Simulation summary

Formula	Symmetry	Case	Theory	Remark	Isotropic component of the aluminum-27 hyperfine interaction [MHz]	b(²⁷Al) = (A_∥ − A_iso)/2 [MHz]
wurtzite AlN	P63mc	Zr on Al's site next to Zr on Al's site, charge +1, spin 1/2, about Cs symmetry, nucleus: Al with 4 N at 1.85 to 1.90 Å, 3.25 Å from the atom with the most spin	PBEsol on HSE06 geometries	the isotropic part lacks core polarization	11.3	0.92